Computed values

RuAl in Pm-3m, antisite disorder, long-range order parameter 0.75, where 1 is ordered and 0 random
functional: DFT (PBEsol)
smallest nearest-neighbour separation between aluminum atoms: 2.57 Å
minimum Al–Ru nearest-neighbor distance: 2.44 Å
smallest nearest-neighbour separation between ruthenium atoms: 2.44 Å

a-Sc<sub>80</sub>Al<sub>20</sub>, melt-quench model
functional: DFT (PBEsol)
remark: a learned potential made the glass
minimum Al–Al pair distance r<sub>min</sub>: 2.56 Å
shortest Al–Sc nearest-neighbor distance: 2.73 Å
minimum Sc–Sc pair distance r<sub>min</sub>: 2.80 Å

AlOs in Pm-3m, no. 221, vacancies created by randomly removing Al atoms, concentration 12% on the aluminum sublattice, 6.1 per 100 sites overall
functional: DFT (PBEsol)
smallest nearest-neighbour separation between aluminum atoms: 2.66 Å
minimum Al–Os nearest-neighbor distance: 2.45 Å
smallest nearest-neighbour separation between osmium atoms: 2.33 Å

AlCu<sub>3</sub> in Pmmn, no. 59, vacancies created by randomly removing Al atoms, concentration 25% on the aluminum sublattice, 6.2 per 100 sites overall
functional: DFT (PBEsol)
smallest nearest-neighbour separation between aluminum atoms: 3.50 Å
minimum Al–Cu nearest-neighbor distance: 2.50 Å
smallest nearest-neighbour separation between copper atoms: 2.43 Å

IrAl in Pm-3m, randomly placed Al vacancies, 2.8 per 100 lattice sites, or 6% of the Al sites
functional: DFT (PBEsol)
smallest nearest-neighbour separation between aluminum atoms: 2.89 Å
minimum Al–Ir nearest-neighbor distance: 2.50 Å
smallest nearest-neighbour separation between iridium atoms: 2.89 Å

trititanium aluminide (Ti<sub>3</sub>Al) in P6<sub>3</sub>/mmc, no. 194, antisite mixing between the sublattices, long-range atomic order 0.00, ordered limit 1, random limit 0
functional: DFT (PBEsol)
smallest nearest-neighbour separation between aluminum atoms: 2.74 Å
minimum Al–Ti nearest-neighbor distance: 2.73 Å
smallest nearest-neighbour separation between titanium atoms: 2.71 Å

AlSc in Pm-3m, no. 221, antisite mixing between the sublattices, long-range atomic order 0.75, ordered limit 1, random limit 0
functional: DFT (PBEsol)
smallest nearest-neighbour separation between aluminum atoms: 2.63 Å
minimum Al–Sc nearest-neighbor distance: 2.73 Å
smallest nearest-neighbour separation between scandium atoms: 2.86 Å

dimolybdenum nitride (Mo<sub>2</sub>N) in I4<sub>1</sub>/amd, no. 141, aluminum atoms randomly occupying molybdenum lattice sites, concentration 18% on the molybdenum sublattice, 12.0 per 100 sites overall
functional: DFT (PBEsol)
remark: the perfect host distorts too; even the perfect host changes shape in PBEsol, so it may not keep this structure
smallest nearest-neighbour separation between aluminum atoms: 2.80 Å
minimum Al–N nearest-neighbor distance: 1.93 Å
minimum Al–Mo nearest-neighbor distance: 2.63 Å
smallest nearest-neighbour separation between nitrogen atoms: 2.63 Å
minimum N–Mo nearest-neighbor distance: 2.04 Å
smallest nearest-neighbour separation between molybdenum atoms: 2.54 Å

zirconium mononitride (ZrN) in Fm-3m, no. 225, aluminum atoms randomly occupying zirconium lattice sites, concentration 6% on the zirconium sublattice, 2.9 per 100 sites overall
functional: DFT (PBEsol)
smallest nearest-neighbour separation between aluminum atoms: 3.04 Å
minimum Al–Zr nearest-neighbor distance: 3.12 Å
minimum Al–N nearest-neighbor distance: 2.04 Å
smallest nearest-neighbour separation between zirconium atoms: 3.17 Å
minimum Zr–N nearest-neighbor distance: 2.24 Å
smallest nearest-neighbour separation between nitrogen atoms: 2.87 Å

a-NiAl, melt-quench model
functional: DFT (PBEsol)
remark: a learned potential made the glass
minimum Al–Al pair distance r<sub>min</sub>: 2.46 Å
shortest Al–Ni nearest-neighbor distance: 2.21 Å
minimum Ni–Ni pair distance r<sub>min</sub>: 2.30 Å

tantalum mononitride (TaN) in P-6m2, no. 187, aluminum atoms randomly occupying tantalum lattice sites, concentration 6% on the tantalum sublattice, 2.9 per 100 sites overall
functional: DFT (PBEsol)
smallest nearest-neighbour separation between aluminum atoms: 4.03 Å
minimum Al–Ta nearest-neighbor distance: 2.81 Å
minimum Al–N nearest-neighbor distance: 2.16 Å
smallest nearest-neighbour separation between tantalum atoms: 2.85 Å
minimum Ta–N nearest-neighbor distance: 2.18 Å
smallest nearest-neighbour separation between nitrogen atoms: 2.81 Å

a-Ta<sub>36</sub>Al<sub>24</sub>N<sub>40</sub>, melt-quench model
functional: DFT (PBEsol)
remark: a learned potential made the glass
minimum Al–Al pair distance r<sub>min</sub>: 2.50 Å
shortest Al–Ta nearest-neighbor distance: 2.51 Å
shortest Al–N nearest-neighbor distance: 1.79 Å
minimum Ta–Ta pair distance r<sub>min</sub>: 2.66 Å
shortest Ta–N nearest-neighbor distance: 1.93 Å
minimum N–N pair distance r<sub>min</sub>: 2.41 Å